Computed values

CH₄ adsorption complex on hydroxylated m-HfO₂(-111) (2.3 terminal OH/nm², 2.3 bridging OH/nm², 2.3 H₂O/nm²), adsorbed without dissociation, 0.76/nm² by r²SCAN+rVV10 → deformation energy of the surface 0.01 eV, deformation energy of the adsorbate 0.00 eV, interaction energy of the deformed adsorbate and surface -0.25 eV, nonlocal dispersion term of the adsorption energy -0.14 eV, zero-point energy change on adsorption 0.03 eV, highest harmonic wavenumber of the adsorbate 3150 cm-1
ClF₃/α-Al₂O₃(0001) (clean surface), adsorbed without dissociation, 0.73/nm² by r²SCAN+rVV10 (remark: at best metastable, as a reacted form is lower in r2SCAN+rVV10) → deformation energy of the surface 0.33 eV, deformation energy of the adsorbate 0.37 eV, interaction energy of the deformed adsorbate and surface -1.96 eV, nonlocal dispersion term of the adsorption energy -0.24 eV, zero-point energy change on adsorption 0.03 eV, highest harmonic wavenumber of the adsorbate 706 cm-1
(benzene)(1,3-cyclohexadiene)ruthenium adsorbed on amorphous SiO2 with 4.1 F per nm², adsorbed without dissociation, 0.69/nm² by r²SCAN+rVV10 (remark: one small patch, and a learned potential made the glass; the surface is metastable, as it has a lower form) → deformation energy of the surface 0.02 eV, deformation energy of the adsorbate 0.01 eV, interaction energy of the deformed adsorbate and surface -0.70 eV, nonlocal dispersion term of the adsorption energy -0.56 eV
CH₂ on NH-terminated TiN(111), with 1 ML NH in the next-layer N sites, adsorbed without dissociation, 1.08/nm² by r²SCAN+rVV10 (remark: an idealized termination; at best metastable, as a reacted form is lower in r2SCAN+rVV10) → deformation energy of the surface 1.23 eV, deformation energy of the adsorbate 0.18 eV, interaction energy of the deformed adsorbate and surface -3.71 eV, nonlocal dispersion term of the adsorption energy -0.16 eV, zero-point energy change on adsorption 0.26 eV, highest harmonic wavenumber of the adsorbate 3055 cm-1
benzaldehyde adsorbed on Si(100)-(2×1), with one Cl on each dimer atom, adsorbed without dissociation, 0.85/nm² by r²SCAN+rVV10 (remark: at best metastable, as a reacted form is lower in r2SCAN+rVV10) → deformation energy of the surface 0.00 eV, deformation energy of the adsorbate 0.00 eV, interaction energy of the deformed adsorbate and surface -0.39 eV, nonlocal dispersion term of the adsorption energy -0.26 eV
Si2Cl6 adsorbed on Si0.5Ge0.5(100)-(2×1), with one H on each dimer atom, coverage 0.82 per nm², intact by r²SCAN+rVV10 (remark: one random arrangement of the alloy) → deformation energy of the surface 0.01 eV, deformation energy of the adsorbate 0.09 eV, interaction energy of the deformed adsorbate and surface -0.58 eV, nonlocal dispersion term of the adsorption energy -0.45 eV